Computed values

With scalar-relativistic r2SCAN, we obtain for an isolated Ca⁰–Re⁰ atom pair (most stable electronic state found) an E$_{HOMO}$ at R = 0.7 Å of -4.34 eV, an E$_{HOMO}$ at R = 0.8 Å of -5.27 eV, an E$_{HOMO}$ at R = 0.9 Å of -5.60 eV, an E$_{HOMO}$ at R = 1 Å of -4.92 eV, an E$_{HOMO}$ at R = 1.1 Å of -4.60 eV and an E$_{HOMO}$ at R = 1.2 Å of -4.43 eV.
With scalar-relativistic r2SCAN, we obtain for an isolated pair of neutral Be and Cs atoms (lowest electronic state found) an E$_{HOMO}$ at R = 0.4 Å of -2.45 eV, an E$_{HOMO}$ at R = 0.45 Å of -1.45 eV, an E$_{HOMO}$ at R = 0.5 Å of -1.68 eV, an E$_{HOMO}$ at R = 0.6 Å of -2.72 eV, an E$_{HOMO}$ at R = 0.7 Å of -2.71 eV and an E$_{HOMO}$ at R = 0.8 Å of -3.15 eV.
Calculations on an isolated pair of neutral Ca and Hg atoms (lowest electronic state found) with scalar-relativistic r2SCAN yield an E$_{HOMO}$ at R = 1.3 Å of -3.52 eV, an E$_{HOMO}$ at R = 1.4 Å of -3.34 eV, an E$_{HOMO}$ at R = 1.5 Å of -3.16 eV, an E$_{HOMO}$ at R = 1.6 Å of -2.98 eV, an E$_{HOMO}$ at R = 1.8 Å of -3.41 eV and an E$_{HOMO}$ at R = 2 Å of -3.18 eV.
Calculations on an isolated Cd⁰–Tl⁰ atom pair (most stable electronic state found) with scalar-relativistic r2SCAN yield an E$_{HOMO}$ at R = 1.5 Å of -4.79 eV, an E$_{HOMO}$ at R = 1.6 Å of -4.48 eV, an E$_{HOMO}$ at R = 1.8 Å of -4.12 eV, an E$_{HOMO}$ at R = 2 Å of -3.88 eV, an E$_{HOMO}$ at R = 2.2 Å of -3.68 eV and an E$_{HOMO}$ at R = 2.4 Å of -3.51 eV.
Calculations on an isolated O⁰–Tl⁰ atom pair (most stable electronic state found) with scalar-relativistic r2SCAN yield an E$_{HOMO}$ at R = 0.5 Å of -3.64 eV, an E$_{HOMO}$ at R = 0.6 Å of -3.46 eV, an E$_{HOMO}$ at R = 0.7 Å of -2.93 eV, an E$_{HOMO}$ at R = 0.8 Å of -1.82 eV, an E$_{HOMO}$ at R = 0.9 Å of -1.92 eV and an E$_{HOMO}$ at R = 1 Å of -2.00 eV.
Calculations on an isolated Ca⁰–Cd⁰ atom pair (most stable electronic state found) with scalar-relativistic r2SCAN yield an E$_{HOMO}$ at R = 1.2 Å of -3.66 eV, an E$_{HOMO}$ at R = 1.3 Å of -3.52 eV, an E$_{HOMO}$ at R = 1.4 Å of -3.36 eV, an E$_{HOMO}$ at R = 1.5 Å of -3.20 eV, an E$_{HOMO}$ at R = 1.6 Å of -3.05 eV and an E$_{HOMO}$ at R = 1.8 Å of -3.43 eV.
Calculations on an isolated pair of neutral O and K atoms (lowest electronic state found) with scalar-relativistic r2SCAN yield an E$_{HOMO}$ at R = 1.4 Å of -3.70 eV, an E$_{HOMO}$ at R = 1.5 Å of -4.44 eV, an E$_{HOMO}$ at R = 1.6 Å of -5.12 eV and an E$_{HOMO}$ at R = 1.8 Å of -4.60 eV.
With scalar-relativistic r2SCAN, we obtain for an isolated As⁰–W⁰ atom pair (most stable electronic state found) an E$_{HOMO}$ at R = 0.35 Å of -2.23 eV, an E$_{HOMO}$ at R = 0.4 Å of -2.04 eV, an E$_{HOMO}$ at R = 0.45 Å of -1.99 eV, an E$_{HOMO}$ at R = 0.5 Å of -2.55 eV, an E$_{HOMO}$ at R = 0.6 Å of -4.30 eV and an E$_{HOMO}$ at R = 0.7 Å of -4.19 eV.
Calculations on an isolated Ag⁰–Pb⁰ atom pair (most stable electronic state found) with scalar-relativistic r2SCAN yield an E$_{HOMO}$ at R = 1.5 Å of -4.93 eV, an E$_{HOMO}$ at R = 1.6 Å of -4.75 eV, an E$_{HOMO}$ at R = 1.8 Å of -4.34 eV, an E$_{HOMO}$ at R = 2 Å of -4.20 eV, an E$_{HOMO}$ at R = 2.2 Å of -4.13 eV and an E$_{HOMO}$ at R = 2.4 Å of -4.10 eV.
Calculations on an isolated V⁰–Te⁰ atom pair (most stable electronic state found) with scalar-relativistic r2SCAN yield an E$_{HOMO}$ at R = 0.3 Å of -5.08 eV, an E$_{HOMO}$ at R = 0.35 Å of -5.57 eV, an E$_{HOMO}$ at R = 0.4 Å of -5.04 eV, an E$_{HOMO}$ at R = 0.45 Å of -6.00 eV, an E$_{HOMO}$ at R = 0.5 Å of -4.99 eV and an E$_{HOMO}$ at R = 0.6 Å of -4.09 eV.
With scalar-relativistic r2SCAN, we obtain for an isolated pair of neutral Ar and Tc atoms (lowest electronic state found) an E$_{HOMO}$ at R = 0.6 Å of -5.28 eV, an E$_{HOMO}$ at R = 0.7 Å of -5.33 eV, an E$_{HOMO}$ at R = 0.8 Å of -5.08 eV, an E$_{HOMO}$ at R = 0.9 Å of -4.26 eV, an E$_{HOMO}$ at R = 1 Å of -4.43 eV and an E$_{HOMO}$ at R = 1.1 Å of -4.91 eV.
Calculations on an isolated pair of neutral Rb and Zr atoms (lowest electronic state found) with scalar-relativistic r2SCAN yield an E$_{HOMO}$ at R = 2.2 Å of -2.94 eV, an E$_{HOMO}$ at R = 2.4 Å of -2.89 eV, an E$_{HOMO}$ at R = 2.6 Å of -2.87 eV, an E$_{HOMO}$ at R = 2.8 Å of -2.85 eV and an E$_{HOMO}$ at R = 3 Å of -2.75 eV.
With scalar-relativistic r2SCAN, we obtain for an isolated Y⁰–Bi⁰ atom pair (most stable electronic state found) an E$_{HOMO}$ at R = 2.4 Å of -4.40 eV and an E$_{HOMO}$ at R = 2.6 Å of -4.12 eV.
With scalar-relativistic r2SCAN, we obtain for an isolated Sc⁰–Nb⁰ atom pair (most stable electronic state found) an E$_{HOMO}$ at R = 0.6 Å of -4.75 eV, an E$_{HOMO}$ at R = 0.7 Å of -4.53 eV, an E$_{HOMO}$ at R = 0.8 Å of -5.89 eV, an E$_{HOMO}$ at R = 0.9 Å of -5.29 eV, an E$_{HOMO}$ at R = 1 Å of -4.44 eV and an E$_{HOMO}$ at R = 1.1 Å of -4.08 eV.
Calculations on an isolated Cd⁰–W⁰ atom pair (most stable electronic state found) with scalar-relativistic r2SCAN yield an E$_{HOMO}$ at R = 1.5 Å of -3.78 eV, an E$_{HOMO}$ at R = 1.6 Å of -3.68 eV, an E$_{HOMO}$ at R = 1.8 Å of -3.70 eV, an E$_{HOMO}$ at R = 2 Å of -3.99 eV, an E$_{HOMO}$ at R = 2.2 Å of -4.14 eV and an E$_{HOMO}$ at R = 2.4 Å of -4.22 eV.
With scalar-relativistic r2SCAN, we obtain for an isolated Mg⁰–Cr⁰ atom pair (most stable electronic state found) an E$_{HOMO}$ at R = 0.45 Å of -5.23 eV, an E$_{HOMO}$ at R = 0.5 Å of -5.57 eV, an E$_{HOMO}$ at R = 0.6 Å of -5.50 eV, an E$_{HOMO}$ at R = 0.7 Å of -5.40 eV, an E$_{HOMO}$ at R = 0.8 Å of -4.64 eV and an E$_{HOMO}$ at R = 0.9 Å of -2.49 eV.
With scalar-relativistic r2SCAN, we obtain for an isolated Li⁰–S⁰ atom pair (most stable electronic state found) an E$_{HOMO}$ at R = 0.6 Å of -5.01 eV, an E$_{HOMO}$ at R = 0.7 Å of -4.60 eV, an E$_{HOMO}$ at R = 0.8 Å of -4.33 eV, an E$_{HOMO}$ at R = 0.9 Å of -4.15 eV, an E$_{HOMO}$ at R = 1 Å of -4.15 eV and an E$_{HOMO}$ at R = 1.1 Å of -4.78 eV.
With scalar-relativistic r2SCAN, we obtain for an isolated Ar⁰–Ba⁰ atom pair (most stable electronic state found) an E$_{HOMO}$ at R = 0.6 Å of -4.14 eV, an E$_{HOMO}$ at R = 0.7 Å of -4.31 eV, an E$_{HOMO}$ at R = 0.8 Å of -4.77 eV, an E$_{HOMO}$ at R = 0.9 Å of -2.99 eV, an E$_{HOMO}$ at R = 1 Å of -2.49 eV and an E$_{HOMO}$ at R = 1.1 Å of -3.10 eV.
Calculations on an isolated H⁰–O⁰ atom pair (most stable electronic state found) with scalar-relativistic r2SCAN yield an E$_{HOMO}$ at R = 0.6 Å of -8.33 eV, an E$_{HOMO}$ at R = 0.7 Å of -8.15 eV and an E$_{HOMO}$ at R = 0.8 Å of -7.98 eV.
Calculations on an isolated Ge⁰–Ru⁰ atom pair (most stable electronic state found) with scalar-relativistic r2SCAN yield an E$_{HOMO}$ at R = 0.7 Å of -4.38 eV, an E$_{HOMO}$ at R = 0.8 Å of -4.32 eV, an E$_{HOMO}$ at R = 0.9 Å of -4.21 eV, an E$_{HOMO}$ at R = 1 Å of -4.14 eV, an E$_{HOMO}$ at R = 1.1 Å of -3.93 eV and an E$_{HOMO}$ at R = 1.2 Å of -3.62 eV.
With scalar-relativistic r2SCAN, we obtain for an isolated pair of neutral Rh and Te atoms (lowest electronic state found) an E$_{HOMO}$ at R = 0.8 Å of -4.82 eV, an E$_{HOMO}$ at R = 0.9 Å of -5.50 eV, an E$_{HOMO}$ at R = 1 Å of -5.73 eV, an E$_{HOMO}$ at R = 1.1 Å of -5.23 eV, an E$_{HOMO}$ at R = 1.2 Å of -4.46 eV and an E$_{HOMO}$ at R = 1.3 Å of -4.97 eV.
Calculations on an isolated Ti⁰–Bi⁰ atom pair (most stable electronic state found) with scalar-relativistic r2SCAN yield an E$_{HOMO}$ at R = 0.3 Å of -2.16 eV, an E$_{HOMO}$ at R = 0.35 Å of -2.11 eV, an E$_{HOMO}$ at R = 0.4 Å of -3.78 eV, an E$_{HOMO}$ at R = 0.45 Å of -4.07 eV, an E$_{HOMO}$ at R = 0.5 Å of -4.23 eV and an E$_{HOMO}$ at R = 0.6 Å of -3.73 eV.
Calculations on an isolated O⁰–Cl⁰ atom pair (most stable electronic state found) with scalar-relativistic r2SCAN yield an E$_{HOMO}$ at R = 0.1 Å of -2.96 eV, an E$_{HOMO}$ at R = 0.125 Å of -3.10 eV, an E$_{HOMO}$ at R = 0.15 Å of -3.32 eV, an E$_{HOMO}$ at R = 0.2 Å of -3.73 eV, an E$_{HOMO}$ at R = 0.25 Å of -3.95 eV and an E$_{HOMO}$ at R = 0.3 Å of -4.00 eV.
With scalar-relativistic r2SCAN, we obtain for an isolated Ga⁰–Bi⁰ atom pair (most stable electronic state found) an E$_{HOMO}$ at R = 2.4 Å of -4.74 eV.